Calculated properties

| Compound | Space group | Case | Theory | Remark | Result | expt. |
|---|---|---|---|---|---|---|
| Nb$_{3}$SeBr$_{7}$ | P3m1, #156 | evaluated at temperature T = 300 K | r²SCAN+rVV10 | - | frequency at 50% cumulative lattice thermal conductivity for 100 nm grains 44 cm⁻¹; frequency at 90% cumulative lattice thermal conductivity for 100 nm grains 90 cm⁻¹ | - |
| MgSO$_{4}$·H$_{2}$O | C2/c, #15 | - | r²SCAN | - | vibrational free energy at 50 K 144 meV atom⁻¹; vibrational free energy at 100 K 143 meV atom⁻¹; vibrational free energy at 200 K 137 meV atom⁻¹; vibrational free energy at 298 K 126 meV atom⁻¹; vibrational free energy at 600 K 65 meV atom⁻¹; vibrational free energy at 1000 K -61 meV atom⁻¹ | - |
| CoS (cobalt sulfide) | C2/m, #12 | evaluated at temperature T = 300 K | r²SCAN+rVV10 | - | median free path of the heat carriers 30 nm; median v$_{g}$ of heat-carrying phonons 2.7 km/s; median relaxation time τ of the heat carriers 9.2 ps | - |
| intermetallic Sr$_{2}$Bi$_{3}$ | Pnna, #52 | - | HSE06 + spin-orbit coupling | - | undoped electrical conductivity over relaxation time along the a axis at room temperature 25 ×10¹⁸ per Ω m s; undoped electrical conductivity over relaxation time along the a axis at 600 K 25 ×10¹⁸ per Ω m s; undoped electrical conductivity over relaxation time along the a axis at 900 K 26 ×10¹⁸ per Ω m s; σ$_{b}$/τ (undoped, 300 K) 190 ×10¹⁸ per Ω m s; σ$_{b}$/τ (undoped, 600 K) 190 ×10¹⁸ per Ω m s; σ$_{b}$/τ (undoped, 900 K) 190 ×10¹⁸ per Ω m s | - |
| Cd3BeTe4 | I-42m | - | r²SCAN and r²SCAN+rVV10 | signs depend on the cell's orientation | r41 (ionic) 0.77 pm/V; r63 (ionic) 0.80 pm/V | - |
| D022 NbPd$_{3}$ | - | Pd 3d, reference: palladium, in space group 225 | r²SCAN | - | BE relative to E$_{F}$ 336.44 eV; core-level ΔE$_{b}$ 1.36 eV; core-level shift excluding final-state screening 0.87 eV; screening contribution to ΔE$_{B}$ 0.49 eV | - |
| IrO2 | Pa-3 | - | r²SCAN | - | direction-averaged coefficient of linear thermal expansion (CLTE) at room temperature 3.9 ppm/°C; mean coefficient of linear thermal expansion from 300 to 1000 K 5.1 ppm/°C; mean linear CTE at room temperature (full QHA) 3.9 ppm/°C; electronic thermal expansion coefficient α$_{el}$ -0.1 ppm/°C; Grüneisen parameter γ at room temperature 1.20; thermal pressure coefficient γ$_{V}$ at room temperature 3.6 MPa/K | IrO2 (P42/mnm): linear thermal expansion coefficient = 1.7 10⁻⁶/K (along c, 300 K) |
| YNiAl4Ge2 | R-3m | - | r²SCAN | - | maximum phonon frequency 373 cm⁻¹; average phonon frequency 220 cm⁻¹; T$_{D}$ derived from the average phonon frequency 422 K; widest gap in the phonon density of states 0 cm⁻¹; ZPE 41.0 meV atom⁻¹; specific isochoric heat capacity c$_{v}$ at T = 298 K 0.449 J/g·K | - |
| Ba$_{3}$Ti$_{2}$TaO$_{9}$ (barium titanium tantalum oxide) | P-3m1, #164 | - | r²SCAN+U | - | volume 13.2 A^3/atom | - |
| NaLa$_{2}$IrO$_{6}$ (sodium lanthanum iridium oxide) | P2$_{1}$/c, #14 | evaluated at temperature T = 600 K | r²SCAN | - | a-axis lattice thermal conductivity of a single 100 nm grain 1.4 W/(m·K); lattice thermal conductivity along the b axis within a single 100 nm grain 1.5 W/(m·K); lattice thermal conductivity κ$_{L}$ of an individual 100 nm crystallite along the c axis 1.4 W/(m·K) | - |
| Ag$_{2}$TiTeO$_{6}$ | R3, #146 | - | r²SCAN | - | average Ag vibrational frequency ω$_{av}$ 78 cm⁻¹; average Ti vibrational frequency ω$_{av}$ 310 cm⁻¹; average Te vibrational frequency ω$_{av}$ 239 cm⁻¹; average O vibrational frequency ω$_{av}$ 436 cm⁻¹ | - |
| CuPt-ordered InGaP2 | R3m | - | r²SCAN | - | clamped-ion dielectric permittivity ε(∞) 9.71; phonon contribution to the static permittivity 2.63; index of refraction (n) 3.12; Δn 0.009; reflectivity below the band gap 0.264; electronic contribution to the polarizability 16.3 Å³ per formula unit | - |